Calculated properties

| compound | space group | system | theory | remark | vt (polycrystal) [km/s] | θD from elastic constants [K] |
|---|---|---|---|---|---|---|
| InTiF6 | R-3 | - | PBEsol | - | 2.356 | 314.8 |
| ZrSr2O2S2 | I4/mmm | - | PBEsol | - | 3.497 | 433.6 |
| FeV2Ti | Immm | - | PBEsol | - | 3.623 | 517.0 |
| VPt3 | Pmmn | - | PBEsol | - | 2.260 | 311.1 |
| InMnNb | P63/mmc | - | r²SCAN | - | 2.648 | 336.4 |
| Ni2Pt3Fe | P-1 | P-1 ordered phase | EAM (force field) | - | 1.728 | 249.3 |
| La3GeS2 | C2/m | C2/m ordered phase | PET-OMAD-S (machine-learned potential) | - | 1.931 | 217.1 |
| Na2BaGeSSe3 | Cmc21 | - | PET-OMAD-S (machine-learned potential) | - | 1.853 | 206.9 |
| ZnAg2SiS2Te2 | C2 | - | PET-MAD-S 1.6 (machine-learned potential) | - | 1.784 | 203.8 |
| KAlTe2 | I4/mcm | - | PBEsol | - | 1.781 | 186.7 |
| VCa2O4 | I4/mmm | - | PBEsol | - | 4.667 | 682.4 |
| Zn2SbNi3O8 | R-3m | - | PBEsol | not the ground state | 3.174 | 483.5 |
| NiMnSb2 | P-3m1 | - | HSE06 | not the ground state | 2.217 | 270.0 |
| Li2Al2SeS3 | Amm2 | P1 order with 50% unlike pairs | PET-OMAD-S (machine-learned potential) | - | 2.637 | 321.7 |
| Co4La2GeSb3 | P-4m2 | - | PBEsol | - | 2.438 | 307.0 |
| Al4Mn3PdY2 | P-4m2 | - | PBEsol | - | 2.438 | 312.5 |
| Zn3HgS2Se2 | Pmm2 | - | HSE12s | - | 2.201 | 258.4 |
| Al5PdTb | P4/mmm | - | r²SCAN | - | 3.651 | 457.4 |
| Al3GaP3Sb | R3m | - | HISS+SOC | - | 3.827 | 450.3 |
| CoRh4Si2 | R-3m | - | PBEsol | - | 3.079 | 434.4 |
| Cu3NiCo | Fmm2 | Fmm2 ordered phase | EAM (force field) | - | 2.595 | 382.4 |
| CoGdGe3 | I4mm | - | PBEsol | - | 2.572 | 330.3 |
| MoVP2 | P-3m1 | - | PET-MAD-S 1.6 (machine-learned potential) | - | 4.806 | 657.6 |
| Pd6MnTa | P4/mmm | P = 10 GPa | r²SCAN | - | 2.839 | 389.1 |
| TaVAl6 | Cmmm | - | PET-OMAD-S (machine-learned potential) | - | 4.079 | 543.8 |
| AgRb2P | Cmcm | - | r²SCAN | - | 1.573 | 166.0 |
| B3AlN4 | Amm2 | - | r²SCAN | - | 8.121 | 1394 |
| HgMg3S3Se | Amm2 | same cell size and shape as Cd3HgS3Se | PBEsol | - | 2.235 | 252.3 |
| TaFeAs | P-62m | - | PBEsol | - | 2.792 | 389.8 |
| SnCdCu2SeTe3 | Ama2 | - | MACE-MPA-0 (machine-learned potential) | - | 1.624 | 175.1 |
| NbLuSr2O6 | C2/m | - | r²SCAN | - | 3.435 | 474.7 |
| Lu3Co2Zn | P4/mmm | - | r²SCAN | - | 2.199 | 273.6 |